Simulation summary

With r2SCAN+rVV10, we obtain for R-3m PdCoO2(01-15) on P-6m2 WC(10-10) a work of separation of 3.46 J/m², a shortest distance across of 1.45 Å and a contact potential of -1.10 eV.
With r2SCAN+rVV10, we obtain for NbRu (101) (P4/mmm) deposited on Ca3PN (100) (Pm-3m) (remark: this method failed a lab check: work of separation) a work of separation of 2.39 J/m².
With r2SCAN+rVV10, we obtain for Al(001) on RuO2(110) (rutile structure) (remark: this method failed its lab check) a work of separation of 3.48 J/m², a work of adhesion (at most twice the metal's surface energy) of 2.39 J/m² and a contact angle of 0 degrees.
With r2SCAN+rVV10, we obtain for TiN (001) on top of 4H-structured SiC (10−10) (remark: this method failed its lab check) a work of separation of 2.09 J/m², a work of adhesion (at most twice the metal's surface energy) of 2.09 J/m² and a contact angle of 80 degrees.
With r2SCAN+rVV10, we obtain for Pd2Si (0001) (P-62m) deposited on MoS2 (0001) (P63/mmc) (remark: this method failed a lab check: work of separation) a work of separation of 1.15 J/m².
Calculations on Al2O3 (0001) (R-3c) deposited on SnO2 (100) (P42/mnm) with r2SCAN+rVV10 yield a work of separation of 0.78 J/m², a shortest distance across of 1.87 Å and an interface dipole of -0.32 eV.
With r2SCAN+rVV10, we obtain for W2C (101) (Pbcn) deposited on Cu3AsS4 (010) (Pmn21) (remark: this method failed a lab check: work of separation) a work of separation of 3.37 J/m².
With r2SCAN+rVV10, we obtain for WC (10-10) (P-6m2) deposited on LaPd3 (110) (Pm-3m) a work of separation of 3.67 J/m², a shortest distance across of 1.97 Å and a contact potential of 1.26 eV.
With r2SCAN+rVV10, we obtain for Bi (0001) on top of Si-terminated Mo5Si3 (110) a work of separation of 0.80 J/m², a contact angle of 0 degrees and a spacing of 2.16 Å.
Calculations on Cu (001) on top of Ca-terminated CaSnO3 (010) with r2SCAN+rVV10 (remark: this method failed a lab check: a work of adhesion's change between two substrates) yield a work of separation of 1.04 J/m², a work of adhesion (at most twice the metal's surface energy) of 1.04 J/m² and a contact angle of 119 degrees.
With r2SCAN+rVV10, we obtain for TiAl (101) on top of V-terminated V2AlC (0001) a work of separation of 4.48 J/m², a work of adhesion (at most twice the metal's surface energy) of 4.09 J/m², a contact angle of 0 degrees and a spacing of 2.22 Å.
Calculations on LiH (100) (Fm-3m) deposited on BaF2 (110) (Fm-3m) with r2SCAN+rVV10 yield a work of separation of 0.39 J/m², a shortest distance across of 1.88 Å and an interface dipole of 1.19 eV.
Calculations on RbBr (100) (Fm-3m) deposited on La2SiO5 (10-1) (P21/c) with r2SCAN+rVV10 yield a work of separation of 0.45 J/m², a shortest distance across of 2.68 Å and an interface dipole of -0.69 eV.
Calculations on ScPd3 (110) (Pm-3m) deposited on ZnS (110) (F-43m) with r2SCAN+rVV10 (remark: this method failed a lab check: work of separation) yield a work of separation of 2.06 J/m².
With r2SCAN+rVV10, we obtain for GaSb (110) (F-43m) deposited on InGaAs2 (100) (P-4m2) [zincblende (110)], coincidence cell 3 a work of separation of 0.84 J/m², a shortest distance across of 2.44 Å and an interface dipole of -0.16 eV.
Calculations on CoAl (110) on top of V-terminated V2AlC (0001) with r2SCAN+rVV10 yield a work of separation of 4.89 J/m², a work of adhesion (at most twice the metal's surface energy) of 4.89 J/m², a contact angle of 34 degrees and a spacing of 2.12 Å.